DFT results

BN in F-43m, nitrogen-on-boron antisite defect (N_B), charge 0, C3v symmetry, atom: the defect's N, with 3 N as neighbours
functional: DFT-r2SCAN
maximum eigenvalue of the atom's 3×3 on-site Hessian block (all other atoms frozen): 49.5 eV/Å²
middle eigenvalue of the on-site force-constant matrix with all other atoms held fixed: 48.7 eV/Å²
self-force constant along the softest principal axis with the rest of the lattice frozen: 13.6 eV/Å²

4H-SiC, pair made of fluorine at the carbon position and vanadium at the silicon position, 4H polytype, charge +3, Cs symmetry, atom: the defect's F, with 3 Si as neighbours
functional: DFT-r2SCAN
maximum eigenvalue of the atom's 3×3 on-site Hessian block (all other atoms frozen): 6.67 eV/Å²
middle eigenvalue of the on-site force-constant matrix with all other atoms held fixed: 3.74 eV/Å²
self-force constant along the softest principal axis with the rest of the lattice frozen: 2.87 eV/Å²

m-HfO2, carbon–lanthanum defect pair (C_O–La_Hf), charge 0, at a 4-fold site of O, C1 symmetry, atom: the defect's C, with 1 O, 3 Hf and 1 La as neighbours
functional: DFT-r2SCAN
maximum eigenvalue of the atom's 3×3 on-site Hessian block (all other atoms frozen): 28.6 eV/Å²
middle eigenvalue of the on-site force-constant matrix with all other atoms held fixed: 27.3 eV/Å²
self-force constant along the softest principal axis with the rest of the lattice frozen: 8.83 eV/Å²

bixbyite In2O3 in Ia-3, magnesium at the indium position (Mg_In), charge -1, S6 symmetry, atom: the defect's Mg, with 6 O as neighbours
functional: DFT-r2SCAN
maximum eigenvalue of the atom's 3×3 on-site Hessian block (all other atoms frozen): 8.83 eV/Å²
middle eigenvalue of the on-site force-constant matrix with all other atoms held fixed: 8.81 eV/Å²
self-force constant along the softest principal axis with the rest of the lattice frozen: 6.08 eV/Å²